First-principles data

With r2SCAN, we obtain for the (110) surface of Zr3Al3C (Fd-3m) a surface energy per unit area of 1.9 J/m².

Calculations on rhombohedral IrTe6Cl3 (#167) with AMSET without the carriers' screening of phonons (r2SCAN's bands fitted to HSE06's, with spin-orbit coupling) yield a hole mobility at 600 K (AMSET) of 11 cm²/(V s), an AMSET power factor S²σ at optimal hole doping at 600 K of 4.0 μW/(cm K²), a thermoelectric power from AMSET for 10¹⁹ holes/cm³ at 600 K of 312 uV/K, a peak p-type ZT at 600 K with an assumed lattice thermal conductivity of 0.17, a hole drift mobility along the second-best axis at T = 600 K from AMSET of 12 cm²/(V s) and a polar optical phonon scattering rate of holes in the pure crystal at 600 K of 246.6 per ps.

With r2SCAN, we obtain for scheelite-type HfGeO4 a BTE-calculated LTC along the a axis at 300 K using r2SCAN of 13.83 W/m·K, a κph(300 K) parallel to b from the Peierls–Boltzmann equation at the r²SCAN level of 13.83 W/m·K, a r2SCAN BTE lattice thermal conductivity along c at 300 K of 9.72 W/m·K, a phonon mean free path at 50% cumulative lattice thermal conductivity at 300 K (BTE, r2SCAN) of 57.0 nm, a directionally averaged lattice thermal conductivity κl at 300 K for a monoisotopic composition (Peierls–Boltzmann equation, r2SCAN) of 12.58 W/m·K and a relative weight of four-phonon processes in the scattering of heat-conducting phonons at 300 K (r2SCAN Boltzmann transport) of 2.0 %.

Calculations on Sc4TaRu5 (P4/mmm) with the bands' velocities (r2SCAN, with PBEsol's spin-orbit correction) yield an unscreened plasma frequency (r2SCAN, spin-orbit corrected where applicable) of 5.68 eV.

Calculations on hexagonal Zr5BSb3 (#193) with r2SCAN yield a resistivity × mean free path (ρλ) of 33.7 10⁻¹⁶ Ω m², a best-axis ρλ product of 25.4 10⁻¹⁶ Ω m², a resistivity × electron MFP, worst axis of 40.3 10⁻¹⁶ Ω m² and a current spin polarization (I_maj − I_min)/(I_maj + I_min) of 0.00 %.

With DD-r2SCANH with spin-orbit coupling, we obtain for Ga4GeSb2Te (I-4) a computed band-gap energy of 0.6 eV.

Calculations on tetragonal Sr3FeWO7 (#107) with Meep, on r2SCAN+U with the gap of HSE06 yield a WGP ER (λ = 248 nm) of 20.5 dB and a wire grid polarizer transmission (248 nm) of 52 %.

Calculations on Mg2CdTe3 (Imm2) (temperature: 300) with r2SCAN+rVV10 yield a r2SCAN BTE lattice thermal conductivity along c at 300 K of 5.02 W/m·K.

With HSE06, on the structure from r2SCAN+U, we obtain for monoclinic RbGdW2O8 (#15) an ε∞ of 3.93.

Calculations on orthorhombic BaCaZnP2 (#36) with r2SCAN+rVV10 yield a BTE-calculated LTC along the a axis at 300 K using r2SCAN of 3.87 W/m·K, a κph(300 K) parallel to b from the Peierls–Boltzmann equation at the r²SCAN level of 2.20 W/m·K, a r2SCAN BTE lattice thermal conductivity along c at 300 K of 2.56 W/m·K, a phonon mean free path at 50% cumulative lattice thermal conductivity at 300 K (BTE, r2SCAN) of 41.0 nm, a directionally averaged lattice thermal conductivity κl at 300 K for a monoisotopic composition (Peierls–Boltzmann equation, r2SCAN) of 2.90 W/m·K and a relative weight of four-phonon processes in the scattering of heat-conducting phonons at 300 K (r2SCAN Boltzmann transport) of 5.6 %.

Calculations on cubic Y4MgCu (#216) with r2SCAN yield an rms Fermi velocity of 1.10 10⁵ m/s, a plasma frequency ωp along a of 1.13 eV, a plasma frequency for light polarized along b of 1.13 eV and an unscreened plasma frequency along c of 1.13 eV.

With r2SCAN, we obtain for a tetragonal Na2EuGeS4(101) slab (#121) (remark: perhaps lowered by a distortion) a surface energy per unit area of 0.5 J/m².

Calculations on monoclinic SbS2 (#4) with phonons at Γ and the response to a field (r2SCAN+rVV10) yield a static dielectric constant εs (AMSET input) of 25.9 and a polar phonon effective energy ħω_eff of 25 meV.

With r2SCAN+rVV10, we obtain for a tetragonal ZnAl2Se4(100) slab (#82) an ionisation energy of 6.1 eV.

Calculations on monoclinic Rh5B2 (#15) with r2SCAN yield a K0 of 272 GPa.

With r2SCAN, we obtain for Hf3Zr5N8 (P-3m1) a V/N of 12 A^3/atom.

Calculations on tetragonal La2GeTe4 (#122) with r2SCAN+rVV10 yield a computed band-gap energy of 0.9 eV.

With r2SCAN, we obtain for tetragonal FeCo4Ni4 (#139) a V/N of 11 A^3/atom.

Calculations on cubic Mg3NiO4 (#221) (gap: G0W0, wavelength: 248, thickness: 500) with r2SCAN with independent particles and G0W0's gap, at long wavelengths yield a n(0) (IPA) of 1.87 and an independent-particle birefringence Δn in the long-wavelength limit of 0.000.

With r2SCAN, we obtain for cubic Rb3Pd4F12 (#229) a magnetic moment per atom of 0.0 μB/atom.

With r2SCAN, we obtain for a (110) slab of fersmite (CaNb2O6) a surface energy per unit area of 1.0 J/m².

Calculations on an orthorhombic NiIn4Sn4(151) slab (#65) (spin polarisation off) with r2SCAN+rVV10 yield a workfunction of 4.2 eV.

With r2SCAN, we obtain for CuAlSiO4 (R3c) a magnetic moment per atom of 0.0 μB/atom.

Calculations on monoclinic ZnMoO4 (#13) with r2SCAN+U yield a κph,a (300 K, r2SCAN+U BTE) of 3.74 W/m·K, a lattice thermal conductivity along the b axis at 300 K (BTE, r2SCAN+U) of 1.97 W/m·K, a lattice thermal conductivity along the c axis at 300 K (BTE, r2SCAN+U) of 5.69 W/m·K, a lattice thermal conductivity along the most conductive direction at 300 K (BTE, r2SCAN+U) of 5.73 W/m·K, a phonon mean free path at 50% cumulative lattice thermal conductivity at 300 K (BTE, r2SCAN+U) of 7.2 nm and an average lattice thermal conductivity of the isotopically pure crystal at 300 K (BTE, r2SCAN+U) of 3.84 W/m·K.